## NiRhPdGa [F-43m], +1% (001) biaxial strain
PBEsol results
volume: 13.1 Å³ per atom